Simulation summary

vacuum-separated ZrO₂ (011) slab containing 8 cation planes and constructed from the non-centrosymmetric orthorhombic structure (space group Pca2_1), [001] polar axis, 1×2 in-plane cell, 1 OH⁻ per 76 Å² cell bound to the positive side, each balanced by one H⁺ bound to the negative side by r2SCAN on r2SCAN+rVV10 geometries (remark: not checked against measurements; includes the effect of the field from its faces' net charge; rough, as the bare film leaves this phase) => H₂O uptake energy of the bare film, normalised to the number of charge pairs placed on its faces (negative if favourable) 0.427 eV
vacuum-separated HfO₂ (011) slab containing 8 cation planes and constructed from the non-centrosymmetric orthorhombic structure (space group Pca2_1), polar axis c, with 1 × (O²⁻ added on the positive face and O²⁻ taken off on the negative face) per 37 Å² cell by r2SCAN+rVV10 (remark: not checked against measurements; includes the effect of the field from its faces' net charge; it may have no barrier to the lower form; rough, as the bare film leaves this phase; only metastable) => energy change relative to the bare film per pair of surface charges added (negative = favorable) 1.672 eV